We ran rev-vdW-DF2 on CGe₃Si₄(11-20) (space group P3m1, No. 156) (thickness t = 3.7 Å) and found that its ionization potential (IP) is 5.3 eV.
When the barium strontium tin telluride Ba₃Sr₃Sn₂Te₈ (space group Pm, No. 6) is calculated with DFT (PBEsol), the enthalpy of formation is -1.3 eV atom⁻¹.
When Ge₂LaPdSi (space group I4mm, No. 107) is calculated with hybrid DFT (HSE06) (remark: doubtful: it includes the strain energy of another functional's geometry), the enthalpy of formation is -0.8 eV atom⁻¹.
We ran r2SCAN+rVV10 on a substitutional Pt impurity at the Sb site (3-fold site) in stibnite (antimony sulfide) (substitution level 1/16) and found that its cell length a is 11.41 Å, its lattice parameter b is 3.893 Å, its c is 10.92 Å, its average distance from the dopant site to its 3 nearest neighbors is 2.304 Å and its atomic volume change ΔΩ/Ω0 is -1.738 %.
We ran DFT (PBEsol) on the (110) surface of Mg3MoN4 (space group C2/m) (11.2 Å film) and found that its surface formation energy is 1.9 J/m^2.
We ran DFT (r2SCAN) on Ba2Pd4AuSb3 (space group P-4m2) and found that its DOS near EF (about ±0.4 eV) is 0.482 states/eV per atom.
When Ga₂In₃P₃Sb₂(010) (space group Cm, No. 8) (thickness t = 6.3 Å) is calculated with hybrid DFT (HSE06), the calculated E_gap is 0.9 eV.
We ran DFT (r2SCAN) on the strontium gold arsenide SrAuAs (space group P-6m2, No. 187) and found that its cell length a is 4.451 Å and its c is 4.376 Å.